{"compound": "Mg₂Y₂Au₂AgZn", "space_group": "P4̄m2, no. 115", "method": "PET-MAD-S 1.6 (machine-learned potential)", "B0 [GPa]": 66}
{"compound": "YScGe₂O₇", "space_group": "C2, no. 5", "system": "biaxially strained by -2.4% in the (001) plane, cell otherwise fixed", "method": "MACE-MPA-0 (machine-learned potential)", "lowest optical phonon frequency at Γ (imaginary shown as negative) [cm-1]": 55.07}
{"compound": "Ir₂Cu₂Pt", "space_group": "C2/m, no. 12", "method": "HSE03", "computed E_gap [eV]": 0.00}
{"compound": "Ir₂CuSn", "space_group": "Fm3̄m, no. 225", "method": "PBEsol", "volume [Å^3/atom]": 14.7}
{"compound": "Ca2P", "space_group": "R-3m", "method": "r2SCAN+D3(BJ)", "lattice parameter a [Å]": 4.189, "lattice parameter c [Å]": 20.23, "crystal density [g/cm^3]": 1.800, "mean distance to the closest neighbouring atom [Å]": 2.819, "mean nearest-neighbour (NN) distance of calcium for a coordination number of 3 [Å]": 2.819}
{"compound": "Sn₃S₄Se₂", "space_group": "P3m1, no. 156", "method": "MACE-MPA-0+D3(BJ) (machine-learned potential)", "elastic constant C44 [GPa]": 9.78, "Hill-averaged Poisson ratio": 0.249}
{"compound": "NbAu₅", "space_group": "Cmmm, no. 65", "method": "r2SCAN", "volume [Å^3/atom]": 17.6}
{"compound": "Sc₄AuGa₃", "space_group": "P4/mmm, no. 123", "method": "PBEsol", "formation energy per atom [eV/atom]": -0.68}
{"compound": "GaAl5P6", "space_group": "P-4m2", "method": "PET-OMat-S (machine-learned potential)", "directionally averaged lattice thermal conductivity κL at 300 K [W/(m K)]": 44.29, "phonon thermal conductivity κph in the plane normal to c at 300 K [W/(m K)]": 50.84, "lattice thermal conductivity in the c direction at 300 K [W/(m K)]": 31.19, "isotopically pure lattice thermal conductivity κ_pure at 300 K, averaged over x, y and z [W/(m K)]": 44.84}
{"compound": "NaSnP", "space_group": "R3m, no. 160", "method": "PBEsol+D3", "volume [Å^3/atom]": 24.8}
{"compound": "BaGeSb", "space_group": "P6̄m2, no. 187", "method": "HSE03", "remark": "doubtful", "N(E) within ~0.2 eV of EF [states/eV per atom]": 0.376, "avg. Fermi velocity vF [10⁵ m/s]": 7.573}
{"compound": "Fe₃Cu₄Ga", "space_group": "P4/mmm, no. 123", "method": "PBEsol", "remark": "without LO-TO splitting", "highest optical phonon frequency at Γ [cm-1]": 276}